Simulation summary

1. hexagonal Pt6SrNa2CsB2 in P6/mmm: DFT (r2SCAN) magnetic moment 0.00 μB/atom
2. cubic BiPb6Ba in Fm-3m: r2SCAN+rVV10 magnetic moment 0.00 μB/atom
3. rhombohedral Cr18Si5O33(CH3)5(BO3) in R3: r2SCAN+U+rVV10 magnetic moment 0.00 μB/atom
4. triclinic IrNi3As4Se4 in P1: DFT (r2SCAN) (remark: the magnetic order is undecided) magnetic moment 0.00 μB/atom
5. Sr7PbS8 in Fm-3m: r2SCAN+rVV10 magnetic moment 0.00 μB/atom
6. orthorhombic Pd3As in Pnma: hybrid DFT (HSE06) magnetic moment 0.00 μB/atom
7. Cu3AlTe3 in Pnma: DFT (r2SCAN) magnetic moment 0.00 μB/atom
8. tetragonal ordered Ge0.5Si0.5Se2 in I-4: r2SCAN+rVV10 magnetic moment 0.00 μB/atom
9. trigonal Al5Ba2As5 in P3m1: DFT (r2SCAN) magnetic moment 0.00 μB/atom
10. CuCr2N3 in R-3m: DFT (r2SCAN) magnetic moment 0.67 μB/atom
11. tetragonal In2W15V2 in P4/mmm: DFT (r2SCAN) magnetic moment 0.00 μB/atom
12. orthorhombic IrHf2ScGe2 in Cmcm: DFT (r2SCAN) magnetic moment 0.00 μB/atom
13. rhombohedral Ni2Fe3Mn3Zr4 in R-3m: DFT (r2SCAN) (remark: the magnetic order is undecided) magnetic moment 0.70 μB/atom
14. rhombohedral HfLi2I6 in R-3: HSE06+D3 magnetic moment 0.00 μB/atom
15. Cs2B4C5N3 in R-3m: r2SCAN+rVV10 magnetic moment 0.00 μB/atom
16. tetragonal V2TaSi in P42/mmc: DFT (r2SCAN) magnetic moment 0.00 μB/atom